Simulation summary

With DFT (r2SCAN), we obtain for monoclinic Ca$_2$CmTaO$_6$ (#7) a ΔH$_f$ of -3.4 eV atom⁻¹. With DFT (r2SCAN), we obtain for tetragonal Mo$_2$NbV$_5$ (#139) a ΔH$_f$ of 0.0 eV atom⁻¹. Calculations on tetragonal K$_2$RbSe$_4$Ta (#121) with r2SCAN+rVV10 yield a ΔH$_f$ of -1.3 eV atom⁻¹. Calculations on trigonal Al$_2$Ti$_3$V (#164) with DFT (r2SCAN) yield a ΔH$_f$ of -0.3 eV atom⁻¹. With r2SCAN+U, we obtain for α-As$_2$Cu$_3$O$_8$ (#14) a ΔH$_f$ of -1.2 eV atom⁻¹. Experimentally, it has a formation enthalpy of -1522.6 kJ/mol (298 K). Calculations on trigonal AgF$_6$TlZn (#163) with DFT (r2SCAN) yield a ΔH$_f$ of -2.0 eV atom⁻¹. With r2SCAN+U, we obtain for monoclinic Ba$_2$CuF$_{14}$Mn$_2$ (#15) a ΔH$_f$ of -3.0 eV atom⁻¹. Calculations on CrSbSe (P21/c) with DFT (r2SCAN) yield a ΔH$_f$ of -0.4 eV atom⁻¹. Calculations on tetragonal MgRh$_5$Ta$_4$ (#123) with DFT (r2SCAN) yield a ΔH$_f$ of -0.5 eV atom⁻¹. Calculations on Na2SnGe2O6(OH)2 (P-1) with DFT (r2SCAN) yield a ΔH$_f$ of -1.8 eV atom⁻¹. Calculations on trigonal Au$_{10}$GaZn$_6$ (#162) with DFT (r2SCAN) yield a ΔH$_f$ of -0.2 eV atom⁻¹. With DFT (r2SCAN), we obtain for hexagonal Al$_3$CoGd$_3$Si$_2$ (#189) a ΔH$_f$ of -0.7 eV atom⁻¹. Calculations on K3Ce2PaS6 (C2/m) with r2SCAN+rVV10 yield a ΔH$_f$ of -2.0 eV atom⁻¹. With DFT (r2SCAN), we obtain for NaVSe2F2 (P21) a ΔH$_f$ of -1.8 eV atom⁻¹. With r2SCAN+U, we obtain for AgMnO3 (Im-3) a ΔH$_f$ of -1.1 eV atom⁻¹. Calculations on cubic Mg$_2$NiPt (#225) with DFT (r2SCAN) yield a ΔH$_f$ of -0.5 eV atom⁻¹. Calculations on monoclinic CuLa$_2$Se$_4$ (#11) with r2SCAN+rVV10 yield a ΔH$_f$ of -1.8 eV atom⁻¹. Calculations on orthorhombic PtSZr$_3$ (#63) with DFT (r2SCAN) yield a ΔH$_f$ of -1.2 eV atom⁻¹. With r2SCAN+rVV10, we obtain for tetragonal Br$_2$Cl$_4$Cs$_2$Ru (#139) a ΔH$_f$ of -1.5 eV atom⁻¹. With r2SCAN+rVV10, we obtain for triclinic C$_{13}$H$_{10}$BrN$_5$O$_8$ (#1) a ΔH$_f$ of -0.2 eV atom⁻¹. With DFT (r2SCAN), we obtain for tetragonal As$_3$Ca$_2$GeIr$_4$ (#115) a ΔH$_f$ of -0.7 eV atom⁻¹. With DFT (r2SCAN), we obtain for Lu4Hf3O12 (P-1) a ΔH$_f$ of -3.8 eV atom⁻¹. With r2SCAN+rVV10, we obtain for cubic As$_4$CaLa$_3$ (#221) a ΔH$_f$ of -1.6 eV atom⁻¹. Calculations on monoclinic Mg$_2$Sr$_3$Zn$_4$ (#12) with DFT (r2SCAN) yield a ΔH$_f$ of -0.2 eV atom⁻¹.